Computed values

With PBEsol, we obtain for polar orthorhombic (Pca21) Hf0.5Zr0.5O2 ((011) film at 0% biaxial strain, one quasi-random Hf16Zr16O64 cell) (remark: not checked against measurements) a calculated bandgap energy of 4.03 eV.